DFT results

r2SCAN meta-GGA predicts that Cu self-diffusion along the Σ13 (320)[001] symmetric tilt grain boundary in fcc Cu (remark: this method missed its lab check) has a migration barrier of the Cu vacancy (along [001]) of 0.46 eV and a migration barrier of the Cu self-interstitial (along [001]) of 0.51 eV.